## BeHg₄Mg₈S₁₆Zn₃ (I-4m2)
r²SCANh results
computed VBM–CBM gap: 2.86 eV